Relaxed structures from a DFT study of the aqueous equilibrium [Hf(OH)6]²⁻ + C6H5NO2 ⇌ [Hf(C6H4NO2)(OH)5]²⁻ + H2O; ligand, in any protonation state: picolinate

They can include metastable forms and fragments. Learned potentials proposed many of the starting structures.

A dissolved species (6 C, 9 H, 1 Hf, 1 N and 7 O atoms, charge -2, singlet), relaxed in B3LYP-D4 in a continuum of water:
24
pbc="F F F"
Hf -1.491 -0.094 -1.14
N 0.538 -0.275 0.386
C 1.132 -1.419 0.747
C 2.24 -1.456 1.597
C 2.749 -0.257 2.095
C 2.13 0.937 1.721
C 1.029 0.883 0.866
C 0.31 2.132 0.413
O -0.668 1.935 -0.378
O 0.692 3.248 0.815
H 0.699 -2.329 0.333
H 2.688 -2.417 1.859
H 3.613 -0.25 2.763
H 2.486 1.902 2.08
O -2.556 1.453 -2.161
O -3.137 -1.064 -2.07
O 0.011 0.102 -2.608
O -2.478 -0.037 0.71
O -1.038 -2.167 -1.017
H -2.167 2.312 -1.947
H -3.728 -0.399 -2.448
H 0.745 -0.525 -2.558
H -2.089 0.449 1.449
H -1.71 -2.661 -1.505

A dissolved species (6 C, 9 H, 1 Hf, 1 N and 7 O atoms, charge -2, singlet), relaxed in B3LYP-D4 in a continuum of water:
24
pbc="F F F"
Hf 0.32 -1.642 -0.78
N -0.344 0.631 0.213
C -1.484 1.284 -0.043
C -1.769 2.541 0.498
C -0.834 3.139 1.342
C 0.355 2.459 1.61
C 0.56 1.21 1.024
C 1.825 0.417 1.254
O 1.887 -0.693 0.634
O 2.71 0.867 2.006
H -2.187 0.774 -0.701
H -2.713 3.032 0.256
H -1.025 4.12 1.784
H 1.121 2.881 2.262
O -1.719 -1.337 -1.263
O 1.96 -2.99 -0.607
O -0.45 -2.414 1.032
O 1.144 -0.312 -2.178
O 0.049 -3.081 -2.333
H 0.214 -2.718 1.666
H 1.434 0.567 -1.901
H -0.721 -2.918 -2.894
H -2.171 -2.089 -1.665
H 1.838 -3.729 -1.217

A dissolved species (6 C, 9 H, 1 Hf, 1 N and 7 O atoms, charge -2, singlet), relaxed in B3LYP-D4 in a continuum of water:
24
pbc="F F F"
Hf -0.878 1.566 -2.185
N 1.692 -0.338 2.605
C 1.878 -1.354 3.45
C 1.26 -2.601 3.297
C 0.409 -2.789 2.208
C 0.211 -1.729 1.321
C 0.873 -0.517 1.556
C 0.683 0.66 0.611
O -0.099 0.45 -0.377
O 1.276 1.734 0.837
H 2.552 -1.174 4.294
H 1.448 -3.399 4.019
H -0.094 -3.745 2.05
H -0.445 -1.832 0.457
O -1.944 -0.221 -2.583
O -1.53 2.705 -3.782
O -2.51 2.177 -1.024
O 0.326 3.104 -1.471
O 0.666 0.68 -3.284
H -1.021 2.69 -4.603
H 0.562 -0.197 -3.675
H 0.778 2.857 -0.641
H -2.788 -0.36 -2.135
H -3.305 1.634 -0.944

A dissolved species (6 C, 9 H, 1 Hf, 1 N and 7 O atoms, charge -2, singlet), relaxed in B3LYP-D4 in a continuum of water:
24
pbc="F F F"
Hf -0.912 1.356 -2.334
N 0.642 -0.319 2.952
C 1.177 -1.275 3.714
C 1.621 -2.502 3.206
C 1.497 -2.734 1.837
C 0.939 -1.737 1.034
C 0.523 -0.541 1.633
C -0.091 0.568 0.791
O -0.184 0.319 -0.459
O -0.459 1.627 1.338
H 1.26 -1.061 4.785
H 2.051 -3.25 3.875
H 1.83 -3.677 1.396
H 0.824 -1.877 -0.04
O -2.807 0.5 -1.97
O -1.547 2.298 -4.054
O -1.353 2.927 -1.037
O 1.042 2.098 -2.613
O -0.321 -0.436 -3.228
H -2.475 2.217 -4.315
H 0.045 -1.178 -2.731
H 1.258 2.958 -2.229
H -3.434 1.009 -1.438
H -1.128 2.707 -0.113

A dissolved species (6 C, 9 H, 1 Hf, 1 N and 7 O atoms, charge -2, singlet), relaxed in B3LYP-D4 in a continuum of water:
24
pbc="F F F"
Hf -0.965 1.399 -2.286
N 1.245 -0.158 2.798
C 1.534 -1.158 3.635
C 1.27 -2.502 3.344
C 0.677 -2.809 2.12
C 0.375 -1.768 1.24
C 0.676 -0.453 1.619
C 0.356 0.706 0.687
O -0.158 0.378 -0.435
O 0.6 1.875 1.047
H 2 -0.882 4.587
H 1.526 -3.28 4.066
H 0.452 -3.844 1.852
H -0.089 -1.963 0.274
O -0.487 3.146 -1.268
O -1.748 2.296 -3.968
O 0.996 1.378 -3.072
O -1.26 -0.58 -2.901
O -2.882 1.336 -1.405
H -1.15 2.541 -4.687
H -3.156 2.104 -0.885
H -0.995 -1.334 -2.36
H -0.07 2.965 -0.404
H 1.254 0.61 -3.599

A dissolved species (6 C, 9 H, 1 Hf, 1 N and 7 O atoms, charge -2, singlet), relaxed in B3LYP-D4 in a continuum of water:
24
pbc="F F F"
Hf -1.663 0.531 2.22
N 2.438 0.559 -1.823
C 2.947 -0.022 -2.912
C 2.371 -1.143 -3.522
C 1.21 -1.677 -2.964
C 0.674 -1.073 -1.824
C 1.321 0.046 -1.284
C 0.767 0.731 -0.043
O -0.293 0.211 0.445
O 1.353 1.73 0.421
H 3.859 0.422 -3.325
H 2.83 -1.579 -4.412
H 0.727 -2.551 -3.406
H -0.232 -1.457 -1.356
O -0.37 2.107 2.639
O -2.724 -1.118 1.451
O -0.456 -0.801 3.306
O -2.91 1.649 0.949
O -2.816 0.915 3.892
H 0.339 2.181 1.97
H -2.4 -2.016 1.593
H -0.646 -1.748 3.296
H -2.748 2.6 0.887
H -3.576 1.505 3.804

A dissolved species with 12 outer waters (6 C, 33 H, 1 Hf, 1 N and 19 O atoms, charge -2, singlet), relaxed in B3LYP-D4 in a continuum of water:
60
pbc="F F F"
Hf -0.061 0.257 0.802
N 4.091 -0.662 -3.02
C 4.487 -1.299 -4.125
C 3.675 -2.211 -4.807
C 2.398 -2.464 -4.306
C 1.984 -1.801 -3.149
C 2.862 -0.902 -2.534
C 2.449 -0.153 -1.281
O 1.286 -0.433 -0.831
O 3.231 0.671 -0.77
H 5.496 -1.074 -4.484
H 4.044 -2.705 -5.707
H 1.731 -3.169 -4.807
H 0.995 -1.97 -2.727
O 1.438 1.713 1.098
O -1.364 -1.298 0.209
O 0.89 -1.078 2.094
O -1.021 1.448 -0.678
O -1.204 1.009 2.333
H 2.232 1.497 0.563
H -1.392 -2.038 0.849
H 0.479 -1.943 2.242
H -0.62 2.335 -0.733
H -1.993 1.57 2.184
O 0.571 3.911 -0.211
H 0.055 4.445 0.411
H 0.923 3.155 0.334
O 1.533 0.002 4.521
H 1.296 -0.42 3.655
H 1.692 0.94 4.279
O -4.019 -0.767 -0.016
H -3.048 -0.972 0.064
H -4.024 0.152 -0.36
O -1.529 -2.272 -2.264
H -2.449 -2.558 -2.363
H -1.464 -1.943 -1.32
O 1.917 2.635 3.542
H 1.779 2.316 2.601
H 2.843 2.916 3.579
O 6.165 0.963 -2.155
H 5.357 0.421 -2.375
H 5.914 1.461 -1.363
O -1.179 0.372 -3.202
H -1.314 -0.576 -2.989
H -1.097 0.793 -2.31
O -4.705 -0.233 2.612
H -4.499 -0.493 1.68
H -3.919 -0.529 3.123
O -3.605 1.903 -0.718
H -2.607 1.757 -0.758
H -3.843 2.405 -1.511
O -1.37 -3.121 2.423
H -2.006 -3.848 2.48
H -1.732 -2.404 3.001
O -2.255 -0.924 3.797
H -2.037 -0.802 4.732
H -1.796 -0.176 3.302
O -3.731 2.355 2.023
H -4.155 1.51 2.298
H -3.771 2.326 1.041

A dissolved species with 12 outer waters (6 C, 33 H, 1 Hf, 1 N and 19 O atoms, charge -2, singlet), relaxed in B3LYP-D4 in a continuum of water:
60
pbc="F F F"
Hf -0.59 0.123 0.624
N 3.687 -0.108 -3.113
C 4.155 -0.602 -4.262
C 3.422 -1.482 -5.065
C 2.148 -1.858 -4.641
C 1.657 -1.344 -3.439
C 2.461 -0.468 -2.701
C 1.966 0.119 -1.394
O 0.811 -0.287 -1.016
O 2.67 0.934 -0.772
H 5.16 -0.283 -4.558
H 3.848 -1.857 -5.997
H 1.541 -2.543 -5.238
H 0.667 -1.612 -3.072
O 0.885 1.408 1.364
O -1.943 -1.258 -0.229
O 0.307 -1.482 1.654
O -1.402 1.615 -0.644
O -1.925 0.623 2.154
H 1.677 1.396 0.787
H -1.945 -2.144 0.165
H -0.271 -2.262 1.754
H -1.276 2.504 -0.273
H -2.847 0.598 1.833
O -3.053 -1.123 -2.666
H -3.738 -1.806 -2.707
H -2.631 -1.235 -1.768
O 5.617 1.536 -1.982
H 4.862 0.971 -2.306
H 5.288 1.923 -1.158
O -1.605 2.786 3.666
H -1.792 1.965 3.123
H -2.365 2.894 4.256
O -2.029 -1.311 4.082
H -1.087 -1.29 4.364
H -2.052 -0.59 3.4
O 2.792 -2.231 0.957
H 1.868 -1.965 1.22
H 3.108 -2.775 1.692
O 0.782 -1.015 4.297
H 0.87 -0.034 4.332
H 0.686 -1.196 3.325
O -4.351 -0.145 0.629
H -3.553 -0.659 0.356
H -4.42 0.507 -0.099
O -0.368 3.857 1.288
H -0.92 3.74 2.086
H 0.166 3.024 1.279
O -3.884 1.421 -1.721
H -2.991 1.571 -1.31
H -3.751 0.57 -2.191
O 1.01 1.77 4.037
H 1.063 1.649 3.051
H 0.124 2.172 4.151
O -1.894 -3.295 2.144
H -2.006 -2.663 2.898
H -1.773 -4.163 2.557
O -0.599 1.683 -3.232
H -1.355 2.069 -3.695
H -0.88 1.657 -2.278

A dissolved species with 12 outer waters (6 C, 33 H, 1 Hf, 1 N and 19 O atoms, charge -2, singlet), relaxed in B3LYP-D4 in a continuum of water:
60
pbc="F F F"
Hf -0.031 -0.03 0.398
N 2.145 -0.319 1.613
C 2.749 -1.485 1.872
C 3.961 -1.565 2.565
C 4.569 -0.389 3.001
C 3.942 0.829 2.728
C 2.734 0.816 2.033
C 1.994 2.084 1.695
O 0.89 1.917 1.078
O 2.465 3.192 2.013
H 2.242 -2.377 1.508
H 4.41 -2.541 2.752
H 5.515 -0.417 3.545
H 4.374 1.779 3.043
O -1.325 1.582 -0.243
O -1.769 -0.951 -0.438
O 1.188 0.274 -1.274
O -0.789 -0.097 2.377
O 0.417 -2.116 0.324
H -0.922 2.429 -0.006
H -2.463 -0.311 -0.646
H 1.474 -0.541 -1.721
H -0.417 0.489 3.05
H -0.33 -2.604 -0.048
O 1.447 4.604 -2.07
H 1.201 3.703 -2.417
H 2.368 4.732 -2.342
O -2.023 1.802 -2.754
H -1.804 1.71 -1.77
H -2.719 2.473 -2.816
O -3.438 -0.512 2.662
H -2.459 -0.331 2.614
H -3.522 -1.363 2.193
O -2.813 -2.921 1.035
H -2.113 -3.046 1.71
H -2.463 -2.164 0.482
O 0.749 2.185 -3.065
H -0.23 2.179 -3.112
H 0.95 1.466 -2.396
O -0.526 -2.807 2.826
H -0.7 -1.841 2.923
H -0.023 -2.783 1.977
O -2.058 -4.539 -1.205
H -2.335 -4.054 -0.397
H -1.819 -3.83 -1.836
O -1.225 -2.26 -2.727
H -1.415 -1.744 -1.894
H -1.502 -1.651 -3.449
O -2.009 -0.281 -4.527
H -2.031 0.476 -3.889
H -1.3 -0.059 -5.148
O -3.866 1.549 0.766
H -2.944 1.598 0.404
H -3.814 0.828 1.431
O 1.149 5.259 0.633
H 1.249 4.99 -0.308
H 1.584 4.539 1.141
O 1.513 -2.57 -2.155
H 1.305 -2.482 -1.192
H 0.613 -2.5 -2.547

A dissolved species with 12 outer waters (6 C, 33 H, 1 Hf, 1 N and 19 O atoms, charge -2, singlet), relaxed in B3LYP-D4 in a continuum of water:
60
pbc="F F F"
Hf -0.597 0.016 -0.237
N 1.246 -0.177 1.463
C 1.747 -1.31 1.969
C 2.783 -1.324 2.906
C 3.325 -0.113 3.333
C 2.808 1.071 2.804
C 1.771 0.992 1.877
C 1.155 2.219 1.266
O 0.138 2.011 0.532
O 1.653 3.346 1.476
H 1.303 -2.237 1.615
H 3.15 -2.278 3.287
H 4.135 -0.088 4.065
H 3.194 2.047 3.099
O -1.798 1.538 -1.131
O -1.858 -0.975 -1.669
O 1.048 0.2 -1.536
O -1.796 0.012 1.51
O -0.269 -2.079 0.028
H -1.562 2.405 -0.771
H -2.321 -0.322 -2.211
H 1.659 -0.558 -1.494
H -2.312 0.822 1.635
H -0.833 -2.54 -0.609
O -3.323 -2.125 2.129
H -2.619 -2.809 2.178
H -2.801 -1.299 1.938
O -4.143 -1.928 -0.545
H -3.274 -1.668 -0.951
H -3.923 -2.086 0.402
O -0.817 -2.497 -3.587
H -1.555 -2.789 -4.142
H -1.241 -1.975 -2.842
O -4.457 0.969 -0.666
H -3.507 1.198 -0.829
H -4.454 -0.007 -0.584
O -0.984 -3.672 2.078
H -1.018 -4.56 1.694
H -0.67 -3.083 1.334
O 2.126 -2.506 -1.202
H 2.804 -2.599 -0.517
H 1.27 -2.418 -0.701
O 0.47 -0.051 -4.185
H 0.713 0.086 -3.232
H 0.033 -0.931 -4.168
O -1.643 1.796 -3.851
H -0.923 1.163 -4.066
H -1.715 1.735 -2.864
O 4.205 2.929 -0.026
H 3.571 3.159 0.675
H 3.617 2.721 -0.792
O -0.798 -0.365 4.013
H -1.542 -0.762 4.488
H -1.136 -0.237 3.088
O 1.044 4.715 -0.867
H 1.228 4.35 0.03
H 1.641 5.472 -0.956
O 2.372 2.494 -2.074
H 1.816 3.236 -1.754
H 1.866 1.664 -1.856
